V5Ir (space group Cmmm) / HSE06 hybrid DFT / electronic density of states near the Fermi level (within about 0.2 eV): 0.526 states/eV per atom
hexagonal La2PdCuGe2 (space group No. 187), on the lattice of La2NiCuGe2 / GGA-PBEsol / electronic density of states near the Fermi level (within about 0.2 eV): 0.450 states/eV per atom / orientationally averaged unscreened plasma frequency: 2.954 eV / Drude ħω_p (ab-plane component): 3.565 eV / ω_p ∥ c: 0.865 eV / ⟨ρλ⟩ (orientational average): 27.36 10⁻¹⁶ Ω m² / in-plane ρλ product: 18.83 10⁻¹⁶ Ω m²
tetragonal Ca2TaO4 (space group No. 139), at 2 GPa / r2SCAN+rVV10 / electronic density of states near the Fermi level (within about 0.2 eV): 0.341 states/eV per atom
monoclinic Ta2Cu (space group No. 11) / optB86b-vdW / electronic density of states near the Fermi level (within about 0.2 eV): 0.950 states/eV per atom
Y2PtAg (space group P4/mmm) / TM / electronic density of states near the Fermi level (within about 0.2 eV): 0.684 states/eV per atom / average Fermi velocity: 5.629 10⁵ m/s
rhombohedral Co2NiIn2 (space group No. 160), on the lattice of Co2NiAl2 / GGA-PBEsol / electronic density of states near the Fermi level (within about 0.2 eV): 1.135 states/eV per atom / degree of spin polarisation around E_F: -58.39 % / maximum local spin moment: 0.852 μB
trigonal BaMgAg2Al2 (space group No. 164) / r2SCAN meta-GGA / electronic density of states near the Fermi level (within about 0.2 eV): 0.421 states/eV per atom
hexagonal Zr6AgP2 (space group No. 189) / WC / electronic density of states near the Fermi level (within about 0.2 eV): 0.899 states/eV per atom
trigonal Zr2NbN3 (space group No. 164) / DFT-LDA / electronic density of states near the Fermi level (within about 0.2 eV): 0.352 states/eV per atom
Sc2Pd3Pt (space group R-3m), on the lattice of Sc2Co3Pt / GGA-PBEsol / electronic density of states near the Fermi level (within about 0.2 eV): 0.623 states/eV per atom
tetragonal LaMnFeGe2 (space group No. 119), on the lattice of LaMnFeSi2 / LAK (remark: doubtful: a control may not isolate what it is meant to, or may not be quite as described) / electronic density of states near the Fermi level (within about 0.2 eV): 0.581 states/eV per atom / degree of spin polarisation around E_F: -40.61 % / maximum local spin moment: 3.569 μB
hexagonal W2GaC (space group No. 194), at 3 GPa / r2SCAN meta-GGA / electronic density of states near the Fermi level (within about 0.2 eV): 0.493 states/eV per atom
tetragonal CuSnP2 (space group No. 122) / SCAN / electronic density of states near the Fermi level (within about 0.2 eV): 0.492 states/eV per atom
PtCuGa4 (space group P4/mmm) / rev-vdW-DF2 / electronic density of states near the Fermi level (within about 0.2 eV): 0.315 states/eV per atom
TiFe2Sn (space group Fm-3m), on the lattice of TiRu2Sn / DFT-LDA / electronic density of states near the Fermi level (within about 0.2 eV): 0.382 states/eV per atom / average Fermi velocity: 1.458 10⁵ m/s / maximum local spin moment: 0.001 μB
cubic Ti3Ir (space group No. 225) / GGA-PBEsol / electronic density of states near the Fermi level (within about 0.2 eV): 1.481 states/eV per atom / average Fermi velocity: 3.209 10⁵ m/s / Hill-averaged shear modulus G_H: 67.08 GPa / isotropic Young's modulus in the Voigt–Reuss–Hill (VRH) scheme: 179.4 GPa / C11: 265.9 GPa / C12: 142.4 GPa